compound  theory  remark  log10 of the rate per molecule in s⁻¹ under 100 Pa of the co-reactant (200 °C)  log10 of the rate per molecule in s⁻¹ under 100 Pa of the co-reactant (300 °C)  log10 of the rate per molecule in s⁻¹ under 100 Pa of the co-reactant (400 °C)
gas-phase reaction POCl3 + HF → POFCl2 + HCl  transition-state theory on CCSD(T)//PBE0-D3(BJ)  not checked against measurements; the barrier from the reactants' complex may be much higher  -20.0  -15.9  -13.1
the gas-phase reaction HfI4 + HF → HfFI3 + HI  transition-state theory on ωB97M(2)//PBE0-D3(BJ)  not checked against measurements; the barrier from the reactants' complex may be much higher  1.6  2.0  2.2